Simulation summary

Crystal; Space group; Case; Method; Remark; Result
C2H6O6; P21/c, No. 14; -; DD-RSH-CAM; -; computed smallest valence-to-conduction band gap at the same k-point 8.664 eV
BAl2P2As; P3m1, No. 156; -; PBEsol; -; "transverse sound velocity vt of the polycrystalline aggregate 4.201 km s⁻¹; θD^el 528.6 K"
AuMg5Ga4; R-3m; -; r2SCAN; -; mean atomic volume 19 Å³ per atom
Al3CuCoPdHf3; P-6, No. 174; -; LDA; doubtful: it includes the strain energy of another functional's geometry; E_form -0.6 eV atom⁻¹
CuAg4Cl5; R3m, No. 160; -; r2SCAN; -; directionally averaged hole effective mass (harmonic mean) 1.542 m_0
Sc6Mg2O; Fm-3m, No. 225; -1.5% (110) biaxial strain; HSE06; -; computed bandgap 0.0 eV
Ti2NbCu6; P6/mmm; -; r2SCAN; -; mean atomic volume 13 Å³ per atom
In2Ba3O6; I4/mmm, No. 139; -0.8% (001) biaxial strain; HSE06; -; "index of refraction at 589 nm 2.035; optical extinction coefficient at a wavelength of 589 nm 0.000; index of refraction at 193 nm 2.307; optical extinction coefficient at a wavelength of 193 nm 0.379"
CuNi4Pt5; P4/mmm, No. 123; -; PBEsol+DMFT; -; "maximum PM-phase persistent d-shell moment 0.337 μB; maximum instantaneous local moment of a d shell 1.063 μB; ratio of the quasiparticle effective mass to the band mass 1.544"
Bi2PS; R-3m, No. 166; constrained to the Bi2AsS lattice; LDA; doubtful; near-Fermi-level density of states (DOS, window half-width ≈ 0.2 eV) 0.527 states/eV per atom
ordered Cd0.375Zn0.625Se0.5Te0.5; R3m, No. 160; -1.5% [0001] uniaxial strain; r2SCAN; -; ⟨ε⊥⟩ 0.430 %
TlLaSeTe; R3m, No. 160; -; AM05; -; min. optical phonon freq. at Γ (imag. as negative) 45.50 1/cm